DFT results

We ran HSE06 on CaCu<sub>4</sub>Mg<sub>2</sub> (I4/mmm) (remark: doubtful: it includes the strain energy of another functional's geometry) and found that its E<sub>f</sub> is -0.07 eV atom⁻¹.
We ran PBEsol on HgIn2PbCl4 (C2/m) (remark: doubtful: it relaxed to a cell whose proportions differ from the given one's by over 8%) and found that its E<sub>f</sub> is -0.83 eV atom⁻¹.
When C54 TiGe2 (Fddd) is calculated with optB88-vdW, the E<sub>f</sub> is -0.33 eV atom⁻¹.
We ran PET-OMat-S (machine-learned potential) on Hf3Zr2MnGaSb2 (Amm2) and found that its E<sub>f</sub> is -0.35 eV atom⁻¹.
We ran optPBE-vdW on TaPtSi (Pnma) (remark: doubtful: it includes the strain energy of another functional's geometry) and found that its E<sub>f</sub> is -0.61 eV atom⁻¹.
When GaMgSc (Pnma) is calculated with PBEsol, the E<sub>f</sub> is -0.41 eV atom⁻¹.
We ran PBEsol on Al<sub>3</sub>Ti<sub>2</sub> (P4/m) and found that its E<sub>f</sub> is -0.43 eV atom⁻¹.
We ran HSE06 on Mo<sub>6</sub>Nb<sub>2</sub>Ta (C2/m) (remark: doubtful: it includes the strain energy of another functional's geometry) and found that its E<sub>f</sub> is -0.11 eV atom⁻¹.
When GeTiZr (I4/mmm) is calculated with BLYP (remark: doubtful: it includes the strain energy of another functional's geometry), the E<sub>f</sub> is -0.60 eV atom⁻¹.
When AsCdSbSn (Cc) is calculated with r²SCAN, the E<sub>f</sub> is -0.13 eV atom⁻¹.
We ran SevenNet-l3i5+D3(BJ) (machine-learned potential) on Sc2TaNbO8 (Cm) and found that its E<sub>f</sub> is -3.10 eV atom⁻¹.
We ran mBEEF on ScGeO (P4/nmm) (remark: doubtful: it includes the strain energy of another functional's geometry) and found that its E<sub>f</sub> is -2.22 eV atom⁻¹.
We ran AM05 on TeV<sub>3</sub> (Pm-3n) and found that its E<sub>f</sub> is -0.21 eV atom⁻¹.
When As<sub>2</sub>CoP<sub>2</sub>Rh (Pc) is calculated with PBEsol, the E<sub>f</sub> is -0.58 eV atom⁻¹.
We ran SOGGA on Ni<sub>10</sub>TaTi (C2/m) and found that its E<sub>f</sub> is -0.28 eV atom⁻¹.
We ran PBEsol on hafnium(III) nitride (HfN) (P6<sub>3</sub>/mmc) and found that its E<sub>f</sub> is -1.85 eV atom⁻¹. In the lab, HfN (Fm-3m) shows a formation enthalpy of -369.3 kJ/mol (298 K).
When Cu4Mg2TiSnS2Te6 (Cm) is calculated with PBEsol, the E<sub>f</sub> is -0.41 eV atom⁻¹.
We ran HSE06 on MoNi<sub>2</sub>Pt (I4/mmm) (remark: doubtful: it includes the strain energy of another functional's geometry) and found that its E<sub>f</sub> is -0.04 eV atom⁻¹.
When Ni<sub>3</sub>Rh (Pmmn) is calculated with PBEsol, the E<sub>f</sub> is 0.04 eV atom⁻¹.
When Al<sub>5</sub>Co<sub>4</sub>Ir (P4/mmm) is calculated with HSE06 (remark: doubtful: it includes the strain energy of another functional's geometry), the E<sub>f</sub> is -0.59 eV atom⁻¹.
When BiLaO<sub>9</sub>Sc<sub>3</sub>Y (Cm) is calculated with SevenNet-0+D3(BJ) (machine-learned potential), the E<sub>f</sub> is -3.16 eV atom⁻¹.
When Hf<sub>3</sub>Te (I-4) is calculated with r2SCAN+SOC (remark: doubtful: it includes the strain energy of another functional's geometry), the E<sub>f</sub> is -0.39 eV atom⁻¹.
We ran r²SCAN on NbMoW4CN5 (Pm) and found that its E<sub>f</sub> is -0.44 eV atom⁻¹.
We ran PBEsol on O<sub>10</sub>OsP<sub>2</sub>Ru<sub>3</sub> (C2/m) and found that its E<sub>f</sub> is -1.21 eV atom⁻¹.